First-principles data

Compound  Symmetry  Case  Functional  Remark  Result
(100)-oriented CoO with a clean surface  -  reaction Co(CH3COO)* + CH3COOH(g) → Co(CH3COO)2* + H* (on O) at a top Co atom (originally bonded to 5 O), 1.42 nm² cell  RPBE//r2SCAN+rVV10  not checked against measurements  reaction energy of the ligand's uptake -0.62 eV
GaN (gallium nitride)  -  calcium-on-gallium substitution neighboring a manganese-on-gallium substitution, net spin 2 μB at charge +1 and 3 μB at charge 0  HISS  such values missed their lab check  relaxation energy (charge +1, from the geometry of charge 0) 0.65 eV; Huang Rhys factor (charge +1, from the geometry of charge 0) 12; effective phonon energy (charge +1, along the +1/0 configuration coordinate) 50 meV; relaxation energy (charge 0, from the geometry of charge +1) 0.82 eV; Huang Rhys factor (charge 0, from the geometry of charge +1) 15; effective phonon energy (charge 0, along the +1/0 configuration coordinate) 52 meV
post-reactive complex for HfH(CH3O)3 + SiH4 → HfH2(CH3O)2 + SiH3OCH3 (ligand exchange, gas phase)  -  singlet  ωB97M-V//ωB97X-D3(BJ)  not checked against measurements  enthalpy at 298 K relative to the separated reactants 33.7 kJ/mol
(110) surface of silicon with every outermost atom terminated by a single hydrogen atom  -  etch step (*Si)(*SiH)Si(OH)2 + H2O(g) → (*Si)Si(OH)3 + *SiH2 (H2O breaking the Si-Si chain bond; once the site has reacted with 1 H2O), 1.25 nm² cell  HSE06-D3(BJ)//r2SCAN+rVV10  not checked against measurements  adsorption energy before reaction (negative if bound) -0.46 eV; reaction energy (from the separated reactants to the product) -0.19 eV
clean Mo(110)  -  one impact of a neutral 25 eV H atom, incident along the normal, on a line that passes 0.87 Å from Mo at the top and 0.84 Å from Mo 2.1 Å below the top, slab at 0 K, at the moment of the greatest force on the projectile  r2SCAN molecular dynamics  the slab is thin for this impact; one trajectory, not a mean; leaves out the loss to the electrons, which may be larger  depth of the projectile (below the host's highest atom, negative above it) 6.22 Å
amorphous In-Ga oxide (In:Ga = 2:1)  -  O atom (bonded to 2 In and 1 Ga; 3.07 Å from the defect) at interstitial H (charge -1; as a hydroxyl; nearest metals In at 2.5 Å, Ga at 2.7 Å, In at 2.8 Å, In at 2.8 Å and Ga at 2.9 Å)  HSE06 on r2SCAN geometries  such values missed their lab check; a learned potential made the glass; it may ionize in a larger cell; metals trap two of the electrons, and in HSE06 such forms are almost never as stable as charge +1; includes a lasting rearrangement of the glass  quadrupole coupling C_Q of ¹⁷O 5.10 MHz
zero-bias MIM junction of FE ZrO2(001) (Pca2_1) with W(110) on both sides  -  8 cation planes thick, bcc W strained to fit the film, abrupt single-domain model, polarization counted from cubic fluorite, with 1/2 O added and 1/2 H added for each outermost cation at its top interface, polarized toward the top interface, planes counted from the interface that the polarization points away from  r2SCAN+rVV10  not checked against measurements  out-of-plane polar cation-anion offset in cation plane 8 0.25 Å
a-HfO2/a-In3GaZn2O8 stack  -  Zn atom (bonded to 3 O at 1.89 to 2.01 Å and 1 N at 1.96 Å; bonded to the added N; 1.4 Å into the amorphous In3GaZn2O8 from the interface) at an O vacancy with added NH (charge 0; 0.1 Å into the amorphous In3GaZn2O8 from the interface) in a stack  PBEsol ΔSCF on HSE06 geometries  atoms' shifts narrowly missed their lab check; one small model of the interface; a lower structure may be missing  core-level Zn 2p binding-energy shift (relative to the mean line inside the amorphous In3GaZn2O8 without the defect) -0.37 eV; initial-state part of the Zn 2p shift (relative to the mean line inside the amorphous In3GaZn2O8 without the defect) -0.13 eV; final-state (screening) part of the Zn 2p shift (relative to the mean line inside the amorphous In3GaZn2O8 without the defect) -0.24 eV
wurtzite ZnO  P63mc  C on O's site, net spin 3 μB at charge +1 and 2 μB at charge 0  r²SCAN  one charge is never the lowest (negative U)  mass-weighted displacement ΔQ between the charge states (+1/0) 2.78 amu^½ Å; largest displacement of an atom between the charge states (+1/0) 0.14 Å
cubic boron nitride  -  strontium-on-boron substitution  HSE06  this charge state isn't settled  distance from the Sr atom to its nearest neighbour, N (charge -1) 2.01 Å; displacement of the Sr atom from the lattice site (charge -1) 0.03 Å
Mn_Ru defect 0.3 Å below the Ru(10-11) surface  -  -  BEEF-vdW on rescaled rev-vdW-DF2 geometries  the same calculation in rev-vdW-DF2 missed its lab check on pure metals  substitution energy (Mn taken from a free Mn atom, Ru returned to solid Ru) -3.56 eV; segregation energy (from the like site 4.4 Å deep, negative if this site is favored) -0.26 eV
clean Co(0001)  -  ordered monolayer of the thiol C6H5F9S (R-SH → RS* + ½ H2, R = 1H,1H,2H,2H-perfluorohexyl), 2.72 molecules per nm², 1 per cell  BEEF-vdW on rev-vdW-DF2 geometries  this kind of calculation missed its lab check; such changes were mostly too negative  change in work function on coating -0.67 eV
AlGaSeTe2 in a single α-In2Se3-type layer with bottom-up stacking Te, Al, Se, Ga, Te  -  the polar form is the one with its fourfold metal below, in the reversed form with its fourfold metal above, on the polar form's lattice  r²SCAN  not checked against measurements; the polar form is unstable  electrostatic potential step (vacuum above minus below) 1.427 V
amorphous In-Ga-Zn oxide (In:Ga:Zn = 4:1:1)  -  Zn atom (bonded to 4 O; to 5 O without the defect; 2.39 Å from the defect) at an O vacancy (charge 0; the missing O was bonded to 3 In and 2 Zn; nearest metals In at 1.5 Å, In at 2.3 Å, In at 2.4 Å, Zn at 2.4 Å and Zn at 2.5 Å)  r²SCAN  such values missed their lab check; a learned potential made the glass  quadrupole coupling C_Q of ⁶⁷Zn 18.9 MHz; field-gradient asymmetry η 0.57
WN (tungsten mononitride)  No. 221  platinum-on-nitrogen substitution  RPBE on r2SCAN geometries  not checked against measurements  solution energy (against bulk Pt and N2) 3.66 eV
ZrO2:(Sc,H) in the polar Pca2₁ phase, 3.12% cation-site Sc and 1.56% anion-site H  -  stress-free, one quasi-random Zr31ScO63H cell, uniform polarization reversal with oxygen crossing the cation planes, through Pbcm  r²SCAN  not checked against measurements  switching barrier 138.5 meV per formula unit; energy of the reversed state relative to the start, with the dopants left in place 0.0 meV per formula unit; spontaneous polarization (half the charge switched along c) 67.2 μC/cm²
4H-silicon carbide  -  boron-on-silicon substitution neighboring a gallium-on-silicon substitution, 4H polytype, charge -1, spin 1/2, on the hexagonal site of Si and the hexagonal site of Si, about C1 symmetry, nucleus: Ga with 4 C at 1.98 to 2.15 Å, part of the defect, 2.15 Å from the atom with the most spin  PBEsol on HSE06 geometries  -  quadrupole coupling eQVzz/h of ⁶⁹Ga 36.5 MHz; net spin on the atom (in its Voronoi cell) 0.052 electrons
α-cristobalite SiO2(101) surface with 4.9 single silanol groups per nm²  -  band of the Si-O stretch of OH bonded to Si (mixed with the bend of OH bonded to Si; motion of the slab's own bonds; 8 modes per cell) at the reacting site after the step O-MoOCl3* + H2O → O-MoOCl2(OH)* + HCl (earlier: MoOCl4 binds at O-H and loses Cl as HCl), 1.6 nm² cell  r2SCAN+rVV10  such values missed their lab check in r2SCAN+rVV10; the product may have lower forms  harmonic wavenumber of the band's lowest mode 882 cm-1; harmonic wavenumber of the band's highest mode 960 cm-1; harmonic wavenumber (as seen by a field normal to the surface) 918 cm-1; harmonic wavenumber (as seen by a field parallel to the surface) 908 cm-1
gaseous SbH(iPr)2  -  name: hydridodiisopropylantimony  B2GP-PLYP-D3(BJ)//ωB97X-D3(BJ)  not checked against measurements  vertical ionization energy 8.20 eV; adiabatic ionization energy 7.72 eV
the aqueous cleavage of the Ge-Ge bond of Ge(OGeH3)(GeH3)2-GeH3 (a cluster model of germanium under its native oxide) by OH⁻  -  3 further explicit waters, etchant at 1 mol/L, direct path with no adduct  LC-ωPBE-D3(BJ)/SMD//B3LYP-D4  this method missed its lab check; the change with temperature is unreliable; ωB97M-V's barriers for Ge and SiGe are far above those from measured etch rates  log10 of the Eyring rate per bond in s⁻¹ (80 °C, 1 mol/L of etchant) -2.7
amorphous Si3N4 with 4.3 NH2 and 4.3 NH per nm²  -  band of the Si-N stretch of NH2 bonded to Si (mixed with the motion of the slab's own bonds; the higher in wavenumber of 2 such; 2 modes per cell) at the reacting site after the step N-H* + SiMe3(NMe2) → N-SiMe3* + HNMe2, 1.2 nm² cell  rev-vdW-DF2  such values missed their lab check in r2SCAN+rVV10; one small patch, and a learned potential made the glass; the product may have lower forms  harmonic wavenumber (intensity-weighted mean) 835 cm-1
hydroxylated h-La2O3(0001) (10.0 OH nm⁻²)  -  band of the antisymmetric La-O stretch of OH bonded to three La (mixed with the bend of OH bonded to three La; 4 modes per cell), 1.2 nm² cell  r2SCAN+rVV10  such values missed their lab check in r2SCAN+rVV10; one of several forms of this termination; less sure, as it couples to atoms that were held  harmonic wavenumber of the band's lowest mode 360 cm-1; harmonic wavenumber of the band's highest mode 397 cm-1; harmonic wavenumber (as seen by a field normal to the surface) 366 cm-1; harmonic wavenumber (as seen by a field parallel to the surface) 386 cm-1
Sn-doped cubic BN (F-43m) with 3.12% of the B sites substituted (2.7×10²¹ cm⁻³)  -  periodic array of neutral dopants, at the undoped r2SCAN lattice, no spin-orbit coupling  TASK on r2SCAN geometries  not checked against measurements  Fermi level above the conduction band edge (undoped host with as many electrons in rigid bands) 0.785 eV; density of states at the Fermi level (undoped host with as many electrons in rigid bands) 5.5e+21 per eV per cm³
cubic yttrium oxide  No. 206  calcium-on-yttrium substitution neighboring a zirconium-on-yttrium substitution, charge +1, spin 1/2, on the Y site with 6 O at a mean 2.28 Å and the Y site with 6 O at a mean 2.28 Å, about C1 symmetry, nucleus: O with 4 Y at 2.25 to 2.34 Å, 2.85 Å from the atom with the most spin  HSE06  -  principal ¹⁷O hyperfine value (smallest in size) 3.03 MHz; principal ¹⁷O hyperfine value (middle in size) 3.12 MHz; principal ¹⁷O hyperfine value (largest in size) -27.1 MHz; core-polarization part of the isotropic ¹⁷O hyperfine coupling 8.55 MHz
gaseous SiMe3(SMe)  -  name: (methanethiolato)trimethylsilane  binary-encounter-Bethe (BEB) theory on G0W0 levels//ωB97X-D3(BJ)  not checked against measurements  electron energy at the peak of the ionization cross section 66 eV
an NbOI2-type monolayer of TaOCl2  -  relaxed from a polar start  r2SCAN+rVV10  not checked against measurements; it has no polar well  thickness between its outer atomic planes 3.93 Å
F occupying the oxygen site in amorphous 5:1:3 In-Ga-Zn oxide  -  at an O site originally bonded to Ga at 1.88 Å, In at 2.16 Å, In at 2.18 Å, In at 2.23 Å  HSE06 (relaxed in HSE06)  a learned potential made the glass; not checked against measurements; one site in one model  Fermi level, counted upwards from the conduction band minimum, at which the ion takes two electrons and parts into a neutral O vacancy and a distant ion (charge +1) 1.00 eV
a-InGaZnO4 model prepared by cooling at 3 K/ps  -  O atom (of those within 4 Å) whose 1s level changes most at an O vacancy (charge 0)  LAK with a full core hole on r2SCAN geometries  such values missed their lab check; a learned potential made the glass; some sites may ionize in a larger cell; some sites include a lasting rearrangement of the glass  onset of the O K-edge absorption (where the cross-section reaches 0.25 Mb, with 1 eV broadening, calibrated to ZnO's measured peak, mean over 31 sites) 531.82 eV; onset of the O K-edge absorption (where the cross-section reaches 0.25 Mb, with 1 eV broadening, calibrated to ZnO's measured peak, lowest of 31 sites) 531.00 eV; onset of the O K-edge absorption (where the cross-section reaches 0.25 Mb, with 1 eV broadening, calibrated to ZnO's measured peak, highest of 31 sites) 532.97 eV; scatter (1σ) of the onset of the O K-edge absorption (over 31 sites) 0.49 eV; onset of the O K-edge absorption (where the cross-section reaches 0.25 Mb, with 1 eV broadening, calibrated to ZnO's measured peak, mean over the 5 sites where it's bonded to 1 In and 2 Ga) 532.03 eV
the reaction Si3H8* → SiH3SiH2* + SiH3* on Si-terminated Mo3Si(110) precovered with 3.7 N(CH3)2 per nm²  -  1.35 nm² cell  harmonic transition-state theory on RPBE//rev-vdW-DF2  the layer rearranges into a higher form than its reference, and a lower one may exist; an adsorbate has partly split; the search may have missed a lower arrangement of the layer  log10 of the forward rate constant in s⁻¹ (200 °C) 8.5; log10 of the forward rate constant in s⁻¹ (300 °C) 9.2; log10 of the forward rate constant in s⁻¹ (400 °C) 9.7; log10 of the backward rate constant in s⁻¹ (300 °C, per site at unit coverages) 6.6
P on Si's site near the interface of Si4O5N2 on Si(001)  -  7.7 Å into the Si from interface 1  HSE06  one site in one model; shallow levels aren't counted  stable charge across the gap of Si 1 e
Mn_4 cluster on the clean Ta-terminated θ-TaN(0001) surface  -  lowest form found, unreacted with the surface  GGA-PBEsol  the same calculation in r2SCAN+rVV10 missed its lab check  binding energy per atom against isolated adatoms (positive if bound) 0.32 eV; energy to detach one atom as an isolated adatom 0.34 eV; binding energy per atom against free atoms (positive if bound) 4.08 eV; energy to split into adsorbed clusters of 2 and 2 atoms 0.50 eV
surface reaction SiCl3F(a) → SiCl3(a) + F(a) on the Si termination of HfSi(210) (unit cell axes b < c < a)  -  -  RPBE//rev-vdW-DF2  not checked against measurements  reaction energy (each species adsorbed separately) -1.50 eV